DFT results

* ZnMn₆GeC₂ [#123]: PBEsol formation enthalpy -0.11 eV/atom
* CoFe₃S₂Se₂ [#6]: PBEsol formation enthalpy -0.37 eV/atom
* ordered Sc₀.₄Ga₀.₄Al₀.₂N [#160]: r2SCAN+rVV10 (remark: doubtful: it includes the strain energy of another functional's geometry) formation enthalpy -1.29 eV/atom
* Al₄SbN₃ [#8]: MACE-MPA-0 (machine-learned potential) formation enthalpy -0.78 eV/atom
* VMo₂WTe₈ [#6]: LDA (remark: doubtful: it includes the strain energy of another functional's geometry) formation enthalpy -0.23 eV/atom
* Zr₅HfN₆ [#12]: MACE-MPA-0 (machine-learned potential) formation enthalpy -1.76 eV/atom
* FeRuTi₂O₆ [#146]: RPBE (remark: doubtful: it includes the strain energy of another functional's geometry) formation enthalpy -1.87 eV/atom
* ZnSnO₂ [#99]: r2SCAN+D3(BJ) formation enthalpy -1.28 eV/atom